Simulation summary

[CHGNet 0.3.0 (machine-learned potential)] anti-ThCr2Si2-type Gd2BiO2: lowest optical phonon at the zone centre (negative if imaginary) = 37.39 cm⁻¹
[r²SCAN] InAu2Sb (No. 6): lowest optical phonon at the zone centre (negative if imaginary) = 29.82 cm⁻¹
[PET-OMAD-S (machine-learned potential)] Sc6Sn2SiTe3 (No. 12): lowest optical phonon at the zone centre (negative if imaginary) = 65.76 cm⁻¹
[GGA-PBEsol] CuIn3P2S2 (No. 115): lowest optical phonon at the zone centre (negative if imaginary) = 52.39 cm⁻¹
[HSE] NiSnF6 (No. 148), uniaxial strain ∥ [0001]: -1%: lowest optical phonon at the zone centre (negative if imaginary) = 95.47 cm⁻¹
[GGA-PBEsol] Ti2MoNbRu4 (No. 123): lowest optical phonon at the zone centre (negative if imaginary) = 89.82 cm⁻¹
[r²SCAN] Ta9Sn2Pb (C2/m), -2.4% biaxial strain in the (100) plane: lowest optical phonon at the zone centre (negative if imaginary) = 26.31 cm⁻¹
[GGA-PBEsol] ordered Ga0.4Al0.6As (No. 8), at 4 GPa: lowest optical phonon at the zone centre (negative if imaginary) = 65.37 cm⁻¹, mean electronic relative permittivity = 10.50, long-wavelength refractive index (mean over directions) = 3.241
[GGA-PBEsol] V5Al (No. 123): lowest optical phonon at the zone centre (negative if imaginary) = 116.7 cm⁻¹
[GGA-PBEsol] Mg2BeP2 (No. 156): lowest optical phonon at the zone centre (negative if imaginary) = 123.9 cm⁻¹, mean electronic relative permittivity = 9.288, long-wavelength refractive index (mean over directions) = 3.048
[PET-OMat-S (machine-learned potential)] cubic perovskite CaFeO3: lowest optical phonon at the zone centre (negative if imaginary) = 85.64 cm⁻¹
[r2SCAN+D3(BJ)] ordered W0.5Mo0.5S2 (No. 38): lowest optical phonon at the zone centre (negative if imaginary) = 150.7 cm⁻¹